Calculated properties

At the r²SCAN level, an H atom (neighbours Zn at 1.68 Å (which has 3 O), In at 1.98 Å (6 O); nearest O at 2.41 and 2.74 Å) at an O vacancy holding one H (charge 0; as H on metal; the missing O was bonded to 2 In, 1 Ga and 1 Zn; nearest metals In at 1.9 Å, In at 2.1 Å, Zn at 2.2 Å, Ga at 3.3 Å and Ga at 3.4 Å) in amorphous-phase InGaZnO4 (remark: a learned potential made the glass; it may ionize in a larger cell; this form is never the stable one in HSE06) shows a net s spin on the atom (in its PAW sphere) of 0.004 electrons.
At the r²SCAN level, a Ga atom (neighbours O at 1.86, 1.89 and 1.91 Å; nearest metal Ga at 3.13 Å; 1.99 Å from the defect) with the most spin in its sphere at an O vacancy (charge +1; the missing O was bonded to 3 Ga; nearest metals Ga at 2.0 Å, Ga at 2.0 Å, Ga at 2.4 Å, In at 3.4 Å and Ga at 3.7 Å) in indium gallium oxide (amorphous, 1 In per 1 Ga) (remark: a learned potential made the glass; it may ionize in a larger cell; this form is never the stable one in HSE06) shows a net s spin on the atom (in its PAW sphere) of 0.174 electrons, a net p spin on the atom (in its PAW sphere) of 0.117 electrons and a net d spin on the atom (in its PAW sphere) of -0.001 electrons.
According to r²SCAN, an O atom (neighbours Ga at 1.95 Å (which has 4 O), In at 2.11 Å (5 O), In at 2.21 Å (5 O), In at 2.35 Å (6 O); 2.15 Å from the defect) at an O vacancy (charge +1; the missing O was bonded to 4 In; nearest metals In at 2.1 Å, In at 2.2 Å, In at 2.4 Å, In at 2.5 Å and Ga at 3.4 Å) in indium gallium oxide (amorphous, 2 In per 1 Ga) (remark: a learned potential made the glass; it may ionize in a larger cell; this form is never the stable one in HSE06) has a net s spin on the atom (in its PAW sphere) of 0.007 electrons and a net p spin on the atom (in its PAW sphere) of 0.030 electrons.
At the HSE06 on r2SCAN geometries level, a Ga atom (neighbours O at 1.84, 1.85 and 1.89 Å; nearest metal Zn at 3.12 Å; 1.8 Å from the defect) with the most spin in its sphere at an O vacancy (charge +1; the missing O was bonded to 2 In, 1 Ga and 1 Zn; nearest metals Ga at 1.8 Å, Zn at 1.9 Å, In at 2.7 Å, In at 2.8 Å and Zn at 3.3 Å) in non-crystalline In–Ga–Zn oxide with [In]:[Ga]:[Zn] = 2:1:2 (remark: a learned potential made the glass; this form is never the stable one in HSE06) shows a net s spin on the atom (in its PAW sphere) of 0.051 electrons, a net p spin on the atom (in its PAW sphere) of 0.067 electrons and a net d spin on the atom (in its PAW sphere) of 0.014 electrons.
According to r²SCAN, a Ga atom (neighbours O at 1.82, 1.83, 1.89 and 1.93 Å; nearest metal Ga at 3.08 Å; 2.25 Å from the defect) at interstitial H (charge 0; as H on metal; nearest metals Ga at 1.8 Å, Ga at 2.2 Å, Ga at 2.6 Å, Ga at 2.8 Å and Ga at 3.4 Å) in amorphous-phase Ga2O3 (remark: a learned potential made the glass; this form is never the stable one in HSE06) has a net s spin on the atom (in its PAW sphere) of -0.005 electrons, a net p spin on the atom (in its PAW sphere) of -0.008 electrons and a net d spin on the atom (in its PAW sphere) of 0.001 electrons.
At the HSE06 on r2SCAN geometries level, a Ga atom (neighbours O at 1.80, 1.84, 1.89 and 1.91 Å; nearest metal Ga at 2.88 Å; 3.98 Å from the defect) at interstitial H (charge 0; as H on metal; nearest metals Zn at 1.9 Å, Ga at 1.9 Å, Ga at 2.2 Å, Ga at 2.9 Å and Zn at 2.9 Å) in gallium zinc oxide (amorphous, 5 Ga per 1 Zn) (remark: a learned potential made the glass; this form is never the stable one in HSE06) shows a net s spin on the atom (in its PAW sphere) of 0.002 electrons, a net p spin on the atom (in its PAW sphere) of 0.006 electrons and a net d spin on the atom (in its PAW sphere) of 0.003 electrons.
At the HSE06 on r2SCAN geometries level, an In atom (neighbours O at 2.03, 2.19, 2.24, 2.31 and 2.39 Å; nearest metal Ga at 3.26 Å; 1.79 Å from the defect) at an O vacancy holding one H (charge 0; as H on metal; the missing O was bonded to 3 In and 1 Ga; nearest metals In at 1.8 Å, In at 1.9 Å, In at 2.5 Å, In at 3.3 Å and In at 3.4 Å) in non-crystalline In–Ga–Zn oxide with [In]:[Ga]:[Zn] = 4:1:1 (remark: a learned potential made the glass; it may ionize in a larger cell; this form is never the stable one in HSE06) shows a net s spin on the atom (in its PAW sphere) of 0.061 electrons, a net p spin on the atom (in its PAW sphere) of 0.041 electrons and a net d spin on the atom (in its PAW sphere) of 0.008 electrons.
At the LAK on r2SCAN geometries level, an In atom (neighbours O at 2.11, 2.12, 2.17, 2.20 and 2.21 Å; nearest metal Ga at 3.10 Å; 4.76 Å from the defect) at an O vacancy holding one H (charge 0; as H on metal; the missing O was bonded to 1 In, 1 Ga and 1 Zn; nearest metals Zn at 2.0 Å, Ga at 2.2 Å, In at 2.2 Å, Ga at 3.0 Å and Zn at 3.5 Å) in non-crystalline In–Ga–Zn oxide with [In]:[Ga]:[Zn] = 2:1:1 (remark: a learned potential made the glass; the structure isn't a minimum in HSE06; it may ionize in a larger cell; this form is never the stable one in HSE06) shows a net s spin on the atom (in its PAW sphere) of 0.003 electrons, a net p spin on the atom (in its PAW sphere) of 0.005 electrons and a net d spin on the atom (in its PAW sphere) of 0.006 electrons.
According to LAK on r2SCAN geometries, an O atom (neighbours Ga at 1.89 Å (which has 4 O), In at 2.04 Å (5 O), In at 2.06 Å (3 O); 2.52 Å from the defect) at an O vacancy holding one H (charge 0; as H on metal; the missing O was bonded to 4 In; nearest metals In at 2.1 Å, In at 2.1 Å, In at 2.6 Å, In at 2.6 Å and In at 2.9 Å) in non-crystalline In–Ga–Zn oxide with [In]:[Ga]:[Zn] = 3:1:1 (remark: a learned potential made the glass; it may ionize in a larger cell; this form is never the stable one in HSE06) has a net s spin on the atom (in its PAW sphere) of 0.004 electrons and a net p spin on the atom (in its PAW sphere) of 0.063 electrons.
At the LAK on r2SCAN geometries level, a Zn atom (neighbours O at 1.87, 1.95, 1.96 and 2.01 Å; nearest metal Zn at 2.88 Å; 2.41 Å from the defect) at an O vacancy (charge +1; the missing O was bonded to 4 Zn; nearest metals Zn at 1.8 Å, Zn at 1.9 Å, Zn at 2.4 Å, Zn at 3.0 Å and Zn at 3.1 Å) in gallium zinc oxide (amorphous, 1 Ga per 5 Zn) (remark: a learned potential made the glass; this form is never the stable one in HSE06) shows a net s spin on the atom (in its PAW sphere) of -0.002 electrons, a net p spin on the atom (in its PAW sphere) of -0.002 electrons and a net d spin on the atom (in its PAW sphere) of 0.005 electrons.
According to LAK on r2SCAN geometries, an In atom (neighbours O at 2.06, 2.08, 2.10, 2.19 and 2.27 Å; nearest metal Zn at 3.07 Å; 4.53 Å from the defect) at interstitial H (charge 0; as H on metal; nearest metals Zn at 1.7 Å, Zn at 2.1 Å, Zn at 2.8 Å, Zn at 3.0 Å and Zn at 3.1 Å) in indium zinc oxide (amorphous, 1 In per 3 Zn) (remark: a learned potential made the glass; the structure isn't a minimum in HSE06; this form is never the stable one in HSE06) has a net s spin on the atom (in its PAW sphere) of -0.001 electrons, a net p spin on the atom (in its PAW sphere) of 0.000 electrons and a net d spin on the atom (in its PAW sphere) of 0.001 electrons.
At the r²SCAN level, an In atom (neighbours O at 2.08, 2.09, 2.17, 2.17, 2.25 and 2.33 Å; nearest metal Ga at 3.38 Å; 4.96 Å from the defect) at an O vacancy (charge +1; the missing O was bonded to 2 In and 1 Ga; nearest metals Ga at 1.8 Å, In at 2.1 Å, In at 2.7 Å, In at 2.9 Å and In at 3.7 Å) in indium gallium oxide (amorphous, 3 In per 1 Ga) (remark: a learned potential made the glass; this form is never the stable one in HSE06) shows a net s spin on the atom (in its PAW sphere) of 0.003 electrons, a net p spin on the atom (in its PAW sphere) of 0.002 electrons and a net d spin on the atom (in its PAW sphere) of 0.001 electrons.